crystal  space group  system  theory  remark  result
BAl2P2As  Imm2, #44  (100)-oriented surface, 9.2 Å slab  PBE  -  calculated min. direct gap 1.055 eV
In3PAs2  P3m1, #156  (11-20)-oriented surface, 4.2 Å slab  PBE+D3(BJ)  -  EA 3.39 eV
BaSrHf2O6  I-42m, #121  -  BLYP  -  m_e* 0.67 mₑ
2H-CuGaO2  P63/mmc  (11-20) surface, 5.9 Å film  PBE+U  doubtful: it includes the strain energy of another functional's geometry  surface energy σ 0.95 J m-2
TiVGe2Si2  C2, #5  (100)-oriented surface, 4.2 Å slab  PBEsol  -  work function 4.45 eV
WMoTe4  Cm, #8  -  PBE+D3(BJ)  -  calculated min. direct gap 0.962 eV
Na4Zn4SiCSe2  I4mm, #107  -  PW91  doubtful: it includes the strain energy of another functional's geometry  enthalpy of mixing ΔH_mix from the P4mm end members Na2Zn2CSe and Na2Zn2SiSe -8.000 meV per atom
Mg2CeLa  Fm-3m, #225  (110)-oriented surface, 5.4 Å slab  MACE-MPA-0 (machine-learned potential)  -  surface energy σ 0.69 J m-2
Ga2Al2SbAs3  Pm, #6  -  PET-OMAD-S (machine-learned potential)  -  longitudinal sound velocity v_l (polycrystalline) 4.816 km s⁻¹; speed of sound (shear waves, polycrystal) 2.730 km s⁻¹; θ_D from the mean sound velocity 312.4 K
PdTeSe  P3m1  (11-20) surface, 3.9 Å film  PBEsol  -  ionization potential (IP) 4.19 eV
GdTl3  Pm-3m  (111) surface, 5.5 Å film  PBEsol  -  work function 3.62 eV
WMoS2Se2  P3m1  neutral Mo vacancy, 24-atom cell  PBE+D3(BJ)  doubtful: the moment doesn't fit the electron count, so bands are partly filled on this k-mesh  total spin moment per cell 1.144 μ_B; maximum spin magnetic moment on a single atom 0.161 μ_B